DFT results

When CaGa2Zn2 (space group I4/mmm, #139) is calculated with PBEsol, the total magnetic moment per atom is 0.00 μB per atom.
When Sc(SO4)Cl (space group P4/nmm) is calculated with r2SCAN+rVV10, the total magnetic moment per atom is 0.00 μB per atom.
When LiAuSn (space group P63/mmc) is calculated with r2SCAN+rVV10, the total magnetic moment per atom is 0.00 μB per atom.
We ran r2SCAN+rVV10 on thallium pertechnetate (space group P21/c, #14) and found that its total magnetic moment per atom is 0.00 μB per atom.
When AgCl6LaPb (space group P3, #143) is calculated with r2SCAN+rVV10, the total magnetic moment per atom is 0.00 μB per atom.
We ran PBEsol on CdP4Sn5 (space group I4/m, #87) and found that its total magnetic moment per atom is 0.00 μB per atom.
When Br2CaINa (space group Cmcm, #63) is calculated with r²SCAN, the total magnetic moment per atom is 0.00 μB per atom.
We ran r²SCAN on Nd2O5Se2Ti2 (space group I4/mmm, #139) (remark: 4f moments left out) and found that its total magnetic moment per atom is 0.00 μB per atom.
We ran r²SCAN on La2Cu (space group I4/mmm) and found that its total magnetic moment per atom is 0.00 μB per atom.
We ran r2SCAN+D4 on phosphonitrilic chloride (space group I-42d, #122) and found that its total magnetic moment per atom is 0.00 μB per atom.
We ran r²SCAN on Ca2MgP2 (space group Cmc21, #36) and found that its total magnetic moment per atom is 0.00 μB per atom.
When NaTl2BiF6 (space group Fm-3m) is calculated with r²SCAN, the total magnetic moment per atom is 0.00 μB per atom.
We ran r²SCAN on CdO4Rb2Ti (space group I-4, #82) and found that its total magnetic moment per atom is 0.00 μB per atom.
When HfPb (space group Fm-3m, #225) is calculated with r2SCAN+rVV10, the total magnetic moment per atom is 0.00 μB per atom.
We ran r²SCAN on lithium cyanamide (space group P63/mmc, #194) and found that its total magnetic moment per atom is 0.00 μB per atom.
We ran r2SCAN+rVV10 on PdRuAs2Se2 (space group P21/c) and found that its total magnetic moment per atom is 0.00 μB per atom.
When Cl6Cs2LiLu (space group Fm-3m, #225) is calculated with r2SCAN+rVV10, the total magnetic moment per atom is 0.00 μB per atom.
We ran r²SCAN on LiMg2Sb (space group Fm-3m, #225) and found that its total magnetic moment per atom is 0.00 μB per atom.
We ran r²SCAN on Ca6GeO18Ti5 (space group P21/c, #14) and found that its total magnetic moment per atom is 0.00 μB per atom.
When rubidium tribromide (space group Cmcm, #63) is calculated with r2SCAN+rVV10, the total magnetic moment per atom is 0.00 μB per atom.
We ran r²SCAN on Ga12Lu4Ni (space group Im-3m, #229) and found that its total magnetic moment per atom is 0.00 μB per atom.
When RbCdScSe3 (space group Cmcm) is calculated with r2SCAN+rVV10, the total magnetic moment per atom is 0.00 μB per atom.
When AlLiPt (space group F-43m, #216) is calculated with r²SCAN, the total magnetic moment per atom is 0.00 μB per atom.
When SSeTa (space group P63mc, #186) is calculated with r2SCAN+D4 (remark: the magnetic order is undecided), the total magnetic moment per atom is 0.25 μB per atom.
We ran r2SCAN+rVV10 on TlInI2 (space group Amm2) and found that its total magnetic moment per atom is 0.00 μB per atom.
When RbVCl3F3 (space group R3m) is calculated with r2SCAN+rVV10, the total magnetic moment per atom is 0.00 μB per atom.
When germanium dichloride (space group C2/c, #15) is calculated with rev-vdW-DF2, the total magnetic moment per atom is 0.00 μB per atom.
We ran LDA on InLi2Pd (space group F-43m, #216) and found that its total magnetic moment per atom is 0.00 μB per atom.
When O6Ta2V (space group P42/mnm, #136) is calculated with r²SCAN, the total magnetic moment per atom is 0.00 μB per atom.
When Ni2PtZr (space group Cmcm, #63) is calculated with r²SCAN, the total magnetic moment per atom is 0.00 μB per atom.
We ran r2SCAN+rVV10 on BRbS2 (space group R3m, #160) and found that its total magnetic moment per atom is 0.00 μB per atom.
When Ga8Tc3Y3 (space group Immm, #71) is calculated with r²SCAN, the total magnetic moment per atom is 0.00 μB per atom.